Calculated properties

crystal, symmetry, system, functional, result
germanium(IV) sulfide, P42/nmc, "vanadium replacing germanium, 1 in 8", LDA, computed gap between filled and empty levels 0.000 eV
Ga4 Ir1 Ru2 Sr1, R-3m, -, r2SCAN+rVV10+SOC, density of states within about 0.4 eV of the Fermi level 0.491 states/eV per atom
Ti2GaC MAX phase, P63/mmc, "(10-10) surface, 13.2 Å film", HSE06, computed band gap 0.0 eV
rhombohedral BFO, -, -, PBEsol+DMFT, largest lasting moment of a d shell in the paramagnet 4.684 μB; largest instantaneous moment of a d shell 4.713 μB